First-principles data

Q: What does r2SCAN with a full core hole give for an O atom (neighbours Zn at 1.99 Å (which has 4 O), In at 2.08 Å (5 O), In at 2.08 Å (5 O); 2.75 Å from the defect) at an O vacancy (charge 0; the missing O was bonded to 1 In and 2 Ga; nearest metals Ga at 1.6 Å, Ga at 1.6 Å, In at 2.1 Å, Zn at 3.2 Å and In at 3.2 Å) in In-Ga-Zn oxide (amorphous, 2:1:1 metal atomic ratio) (remark: such values missed their lab check; a learned potential made the glass)?
A: The shift of the onset of the O K-edge absorption (relative to the same atom without the defect) is -0.40 eV and the shift of the centroid of the O K-edge absorption (relative to the same atom without the defect) is -0.20 eV.

Q: What does r2SCAN with a full core hole give for an O atom (neighbours Ga at 1.91 Å (which has 4 O), Zn at 1.93 Å (4 O), Zn at 2.13 Å (4 O), In at 2.18 Å (3 O); 2.52 Å from the defect) at an O vacancy (charge 0; the missing O was bonded to 3 In and 1 Zn; nearest metals In at 1.3 Å, In at 2.1 Å, Zn at 2.2 Å, In at 2.9 Å and Ga at 3.0 Å) in am-InGaZnO₄ (remark: such values missed their lab check; a learned potential made the glass)?
A: The shift of the onset of the O K-edge absorption (relative to the same atom without the defect) is 0.01 eV and the shift of the centroid of the O K-edge absorption (relative to the same atom without the defect) is -0.16 eV.

Q: What does r2SCAN with a full core hole give for an O atom (neighbours Ga at 1.84 Å (which has 4 O), In at 2.10 Å (6 O), In at 2.17 Å (6 O); 2.51 Å from the defect) at an O vacancy (charge 0; the missing O was bonded to 1 In and 2 Ga; nearest metals Ga at 1.5 Å, In at 1.9 Å, Ga at 2.4 Å, Ga at 2.7 Å and Ga at 3.5 Å) in amorphous In-Ga oxide (In:Ga = 3:1) (remark: such values missed their lab check; a learned potential made the glass)?
A: The shift of the onset of the O K-edge absorption (relative to the same atom without the defect) is -0.39 eV and the shift of the centroid of the O K-edge absorption (relative to the same atom without the defect) is -0.33 eV.

Q: What does r2SCAN with half a core hole give for an O atom (neighbours Zn at 1.92 Å (which has 4 O), Ga at 1.94 Å (5 O), In at 2.19 Å (5 O), In at 2.35 Å (6 O); 3.21 Å from the defect) at an O vacancy (charge +2; the missing O was bonded to 1 Ga and 2 Zn; nearest metals Zn at 2.4 Å, Ga at 2.5 Å, Zn at 2.7 Å, Zn at 3.0 Å and Zn at 3.4 Å) in In-Ga-Zn oxide (amorphous, 5:1:3 metal atomic ratio) (remark: such values missed their lab check; a learned potential made the glass; includes a lasting rearrangement of the glass)?
A: The shift of the onset of the O K-edge absorption (relative to the same atom without the defect) is -0.61 eV and the shift of the centroid of the O K-edge absorption (relative to the same atom without the defect) is 0.33 eV.

Task: estimate the r2SCAN with a full core hole result for an O atom (neighbours Ga at 1.86 Å (which has 3 O), Ga at 1.89 Å (5 O), Zn at 1.93 Å (4 O); 2.48 Å from the defect) at an O vacancy (charge 0; the missing O was bonded to 2 Ga and 1 Zn; nearest metals Ga at 1.5 Å, Ga at 1.6 Å, Zn at 2.1 Å, Zn at 3.4 Å and Ga at 3.5 Å) in In-Ga-Zn oxide (amorphous, 1:2:1 metal atomic ratio) (remark: such values missed their lab check; a learned potential made the glass).
Answer: shift of the onset of the O K-edge absorption (relative to the same atom without the defect) -0.29 eV and shift of the centroid of the O K-edge absorption (relative to the same atom without the defect) -0.02 eV

Task: estimate the r2SCAN with half a core hole result for an O atom (neighbours Zn at 1.98 Å (which has 4 O), Zn at 1.99 Å (4 O), Zn at 2.06 Å (3 O), In at 2.10 Å (5 O); 2.74 Å from the defect) at an O vacancy (charge 0; the missing O was bonded to 2 In and 2 Zn; nearest metals Zn at 1.6 Å, Zn at 1.8 Å, In at 1.9 Å, In at 2.8 Å and Zn at 2.9 Å) in a-InZnO (In:Zn = 1:3) (remark: such values missed their lab check; a learned potential made the glass).
Answer: shift of the onset of the O K-edge absorption (relative to the same atom without the defect) -0.28 eV and shift of the centroid of the O K-edge absorption (relative to the same atom without the defect) -0.17 eV

Task: estimate the LAK with a full core hole on r2SCAN geometries result for an O atom (neighbours Ga at 1.93 Å (which has 4 O), Zn at 1.96 Å (3 O), Zn at 1.97 Å (4 O), In at 2.25 Å (6 O); 2.26 Å from the defect) at an O vacancy (charge 0; the missing O was bonded to 2 In, 1 Ga and 1 Zn; nearest metals Zn at 1.8 Å, In at 1.8 Å, Ga at 2.3 Å, In at 2.6 Å and Zn at 3.3 Å) in In-Ga-Zn oxide (amorphous, 1:3:6 metal atomic ratio) (remark: such values missed their lab check; a learned potential made the glass; it may ionize in a larger cell).
Answer: shift of the onset of the O K-edge absorption (relative to the same atom without the defect) -0.31 eV and shift of the centroid of the O K-edge absorption (relative to the same atom without the defect) -0.12 eV

Q: What does LAK with a full core hole on r2SCAN geometries give for an O atom (neighbours Zn at 1.96 Å (which has 3 O), Zn at 1.97 Å (4 O), In at 2.11 Å (5 O), In at 2.16 Å (5 O); 2.71 Å from the defect) at an O vacancy (charge 0; the missing O was bonded to 2 In and 2 Zn; nearest metals Zn at 1.7 Å, In at 1.8 Å, In at 2.0 Å, Zn at 2.4 Å and Zn at 3.1 Å) in amorphous In-Ga-Zn oxide (In:Ga:Zn = 5:1:6) (remark: such values missed their lab check; a learned potential made the glass)?
A: The shift of the onset of the O K-edge absorption (relative to the same atom without the defect) is -0.01 eV and the shift of the centroid of the O K-edge absorption (relative to the same atom without the defect) is -0.08 eV.

Task: estimate the r2SCAN with half a core hole result for an O atom (of a hydroxyl; neighbours In at 2.19 Å (which has 5 O), In at 2.48 Å (6 O), In at 2.56 Å (6 O); H at 0.969 Å; 0.97 Å from the defect) at interstitial H (charge +1; as a hydroxyl; nearest metals Zn at 2.3 Å, Zn at 2.5 Å, In at 2.6 Å, Zn at 2.9 Å and In at 2.9 Å) in a-InZnO (In:Zn = 1:1) (remark: such values missed their lab check; a learned potential made the glass).
Answer: shift of the onset of the O K-edge absorption (relative to the same atom without the defect) 2.20 eV and shift of the centroid of the O K-edge absorption (relative to the same atom without the defect) 1.65 eV

Task: estimate the r2SCAN with a full core hole result for an O atom (of a hydroxyl; neighbours In at 2.23 Å (which has 6 O), In at 2.28 Å (6 O), In at 2.29 Å (6 O); H at 0.986 Å; 0.99 Å from the defect) at interstitial H (charge +1; as a hydroxyl; nearest metals In at 2.9 Å, In at 2.9 Å, In at 2.9 Å, In at 3.1 Å and In at 3.1 Å) in am-In₂O₃ (remark: such values missed their lab check; a learned potential made the glass).
Answer: shift of the onset of the O K-edge absorption (relative to the same atom without the defect) 2.34 eV and shift of the centroid of the O K-edge absorption (relative to the same atom without the defect) 1.24 eV

Task: estimate the r2SCAN with half a core hole result for an O atom (of a hydroxyl; neighbours Zn at 2.02 Å (which has 4 O), In at 2.29 Å (6 O), Zn at 2.32 Å (5 O); H at 0.970 Å; 0.97 Å from the defect) at interstitial H (charge +1; as a hydroxyl; nearest metals Zn at 2.3 Å, Zn at 2.6 Å, Zn at 2.7 Å, In at 2.8 Å and In at 2.8 Å) in In-Ga-Zn oxide (amorphous, 4:2:3 metal atomic ratio) (remark: such values missed their lab check; a learned potential made the glass).
Answer: shift of the onset of the O K-edge absorption (relative to the same atom without the defect) 2.38 eV and shift of the centroid of the O K-edge absorption (relative to the same atom without the defect) 1.21 eV

Task: estimate the r2SCAN with half a core hole result for an O atom (neighbours Ga at 1.87 Å (which has 5 O), Ga at 1.89 Å (5 O), In at 2.07 Å (5 O); 3.64 Å from the defect) at an O vacancy (charge +2; the missing O was bonded to 3 In; nearest metals In at 1.9 Å, In at 2.3 Å, In at 2.4 Å, In at 3.1 Å and Ga at 3.2 Å) in a-InGaO (In:Ga = 1:1) (remark: such values missed their lab check; a learned potential made the glass).
Answer: shift of the onset of the O K-edge absorption (relative to the same atom without the defect) -1.09 eV and shift of the centroid of the O K-edge absorption (relative to the same atom without the defect) 0.23 eV